With r²SCAN, we obtain for Co5B16 (Pmma) a shear modulus of 187 GPa and a Young's modulus of 457 GPa.
With r²SCAN, we obtain for Mn6Co5Ga (Cmmm) a shear modulus of 100 GPa and a Young's modulus of 246 GPa.
Calculations on Co10RuB3 (Fm-3m) with r²SCAN yield a shear modulus of 102 GPa and a Young's modulus of 268 GPa.
Calculations on K2CuAs (Cmcm) with r2SCAN+rVV10 yield a shear modulus of 12 GPa and a Young's modulus of 31 GPa.